Calculated properties

Task: estimate the HSE06+D3(BJ) result for an S vacancy with added 2 F near the interface of amorphous SiO2 on monolayer MoS2 (1.5 Å into the monolayer MoS2 from interface 1) (remark: one site in one model; not checked against measurements).
Answer: binding energy (positive if bound) relative to 2 separate atoms of interstitial F 0.3 Å into the amorphous SiO2 (Fermi level at the VBM of monolayer MoS2) 2.48 eV